Computed values

* Ru2CuAl3 (P4/nmm), (100) facet, d_slab = 10.6 Å: optB86b-vdW workfunction 4.97 eV
* ScTi3 (Pmmn), (001) facet, d_slab = 15.7 Å: DFT-LDA workfunction 3.46 eV
* Ag7Cu2 (P-1), (100) facet, d_slab = 14.4 Å: r2SCAN meta-GGA (remark: doubtful: a label or description may not fit the structure that was computed) workfunction 4.12 eV
* ordered TiNiGe0.5Si0.5 (Pmc2_1), (010) facet, d_slab = 21.1 Å: vdW-DF-cx workfunction 3.66 eV
* Pd7Cu4Ga (P-3m1), (10-10) surface, 7.3 Å film: GAM workfunction 4.70 eV
* Hf3ZrN3 (R3m), (11-20) facet, d_slab = 6.4 Å: HSE12s workfunction 3.46 eV
* Ta2NbP3 (R32), (10-10) facet, d_slab = 6.6 Å: r²SCAN+SOC workfunction 4.33 eV
* La3Al2Sn2 (Immm), (100) surface, 4.4 Å film: HSEsol workfunction 3.35 eV
* Sc2O (I4_1/amd), (100) facet, d_slab = 10.9 Å: DFT (PBEsol) workfunction 2.68 eV
* Ti3Cu2O (P4_132), (001) facet, d_slab = 10.0 Å: HSE06 hybrid DFT workfunction 3.78 eV
* Pd2Au2AgCu2 (C2/m), (001) facet, d_slab = 17.7 Å: HSE06 hybrid DFT workfunction 4.68 eV
* Sc3RuAl3Sn2 (P-62m), (10-10) surface, 6.0 Å film: r²SCAN+rVV10 workfunction 4.02 eV